amorphous aluminum hafnium oxynitride (Hf/(Al+Hf) = 0.3, N/(N+O) = 0.4)
functional: r²SCAN with HSE06's shift
remark: a learned potential made the glass
theoretical Tauc gap: 4.04 eV
refractive index at 633 nm: 2.036

amorphous Si5Te50S45
functional: r²SCAN+rVV10
remark: a learned potential made the glass
density: 4.251 g/cm³
Young's modulus: 16.2 GPa
mean coordination: 2.27
mean bond length: 2.493 Å
formation energy: 0.0203 eV/atom

a-Zr0.53La0.47O1.77
functional: DFT (r2SCAN)
remark: a learned potential made the glass
static dielectric constant: 24.7

a-Te0.69Si0.31
functional: r²SCAN with HSE06's shift
remark: a learned potential made the glass
refractive index at 1550 nm: 2.976

a-Al0.48Hf0.34Zr0.18O1.76
functional: DFT (r2SCAN)
remark: a learned potential made the glass
static dielectric constant: 14.3

amorphous hafnium zirconium oxide (Zr/(Hf+Zr) = 0.45)
functional: r²SCAN with HSE06's shift
remark: a learned potential made the glass
theoretical Tauc gap: 5.24 eV
refractive index at 633 nm: 2.126

a-Se0.48Ge0.38Ga0.14
functional: DFT (r2SCAN)
remark: a learned potential made the glass
static dielectric constant: 18.1

a-Si0.34Ge0.29Al0.28P0.09O1.9
functional: r²SCAN+rVV10
remark: a learned potential made the glass
density: 2.806 g/cm³
Young's modulus: 59.1 GPa
mean coordination of the cations: 4.03
mean bond length: 1.687 Å
formation energy: -2.56 eV/atom

a-Zr0.58Al0.35Te0.07O1.82
functional: r²SCAN+rVV10
remark: a learned potential made the glass
density: 4.861 g/cm³
Young's modulus: 126 GPa
mean coordination of the cations: 5.73
mean bond length: 2.041 Å
formation energy: -3.31 eV/atom

amorphous 40.6ZnO·29.2SnO2·26HfO2·4.2In2O3
functional: DFT (r2SCAN)
remark: a learned potential made the glass
static dielectric constant: 15.0

amorphous Ge34S66
functional: DFT (r2SCAN)
remark: a learned potential made the glass
static dielectric constant: 7.15

amorphous aluminum magnesium oxynitride (Mg/(Al+Mg) = 0.47, N/(N+O) = 0.09)
functional: DFT (r2SCAN)
remark: a learned potential made the glass
static dielectric constant: 9.43